Simulation summary

Within r²SCAN, La3MgSn12 intermetallic (No. 123) is found to have an optical reflectivity R at 450 nm of 69 %, an optical reflectivity R at 550 nm of 74 %, an optical reflectivity R at 633 nm of 77 % and an optical reflectivity R at 650 nm of 77 %. Pd2Te3 (palladium telluride) (No. 167) was studied in r²SCAN+rVV10, where its optical reflectivity R at 450 nm equals 65 %, its optical reflectivity R at 550 nm equals 63 %, its optical reflectivity R at 633 nm equals 59 % and its optical reflectivity R at 650 nm equals 58 %. Rh2NbSi (P4/mmm) was studied in r²SCAN, where its optical reflectivity R at 450 nm equals 49 %, its optical reflectivity R at 550 nm equals 50 %, its optical reflectivity R at 633 nm equals 55 % and its optical reflectivity R at 650 nm equals 56 %. Within r²SCAN, Sr5Al6 (P-6m2) is found to have an optical reflectivity R at 450 nm of 49 %, an optical reflectivity R at 550 nm of 52 %, an optical reflectivity R at 633 nm of 52 % and an optical reflectivity R at 650 nm of 52 %. CoSbTe (No. 31) was studied in r²SCAN, where its optical reflectivity R at 450 nm equals 53 %, its optical reflectivity R at 550 nm equals 52 %, its optical reflectivity R at 633 nm equals 52 % and its optical reflectivity R at 650 nm equals 52 %. Within r²SCAN, YScAg2 (P4/mmm) is found to have an optical reflectivity R at 450 nm of 37 %, an optical reflectivity R at 550 nm of 38 %, an optical reflectivity R at 633 nm of 47 % and an optical reflectivity R at 650 nm of 50 %. Within r²SCAN, Ca4CuAl3 intermetallic (No. 25) is found to have an optical reflectivity R at 450 nm of 59 %, an optical reflectivity R at 550 nm of 57 %, an optical reflectivity R at 633 nm of 60 % and an optical reflectivity R at 650 nm of 62 %. Ti4Mn3Ru intermetallic (No. 123) was studied in r²SCAN, where its optical reflectivity R at 450 nm equals 50 %, its optical reflectivity R at 550 nm equals 50 %, its optical reflectivity R at 633 nm equals 51 % and its optical reflectivity R at 650 nm equals 51 %. Within r²SCAN, Sr2Cu2Ga intermetallic (No. 15) is found to have an optical reflectivity R at 450 nm of 56 %, an optical reflectivity R at 550 nm of 64 %, an optical reflectivity R at 633 nm of 65 % and an optical reflectivity R at 650 nm of 65 %. Within r²SCAN, Sr2Cu3AgP4 (strontium copper silver phosphide) (No. 115) is found to have an optical reflectivity R at 450 nm of 33 %, an optical reflectivity R at 550 nm of 25 %, an optical reflectivity R at 633 nm of 37 % and an optical reflectivity R at 650 nm of 38 %. CoSn4 (P3121) was studied in r²SCAN, where its optical reflectivity R at 450 nm equals 67 %, its optical reflectivity R at 550 nm equals 66 %, its optical reflectivity R at 633 nm equals 64 % and its optical reflectivity R at 650 nm equals 64 %. Pd3Cu2Sn intermetallic (No. 65) was studied in r²SCAN, where its optical reflectivity R at 450 nm equals 51 %, its optical reflectivity R at 550 nm equals 58 %, its optical reflectivity R at 633 nm equals 61 % and its optical reflectivity R at 650 nm equals 62 %. Within r²SCAN, MoMnGe (molybdenum manganese germanide) (No. 139) is found to have an optical reflectivity R at 450 nm of 46 %, an optical reflectivity R at 550 nm of 49 %, an optical reflectivity R at 633 nm of 47 % and an optical reflectivity R at 650 nm of 48 %. Ho2RuB6 (Pbam) was studied in r²SCAN, where its optical reflectivity R at 450 nm equals 46 %, its optical reflectivity R at 550 nm equals 48 %, its optical reflectivity R at 633 nm equals 47 % and its optical reflectivity R at 650 nm equals 48 %. Sc6Ru5Rh (Immm) was studied in r²SCAN, where its optical reflectivity R at 450 nm equals 39 %, its optical reflectivity R at 550 nm equals 41 %, its optical reflectivity R at 633 nm equals 34 % and its optical reflectivity R at 650 nm equals 32 %. Within r²SCAN, Ba2MgAl7 intermetallic (No. 115) is found to have an optical reflectivity R at 450 nm of 62 %, an optical reflectivity R at 550 nm of 59 %, an optical reflectivity R at 633 nm of 60 % and an optical reflectivity R at 650 nm of 60 %.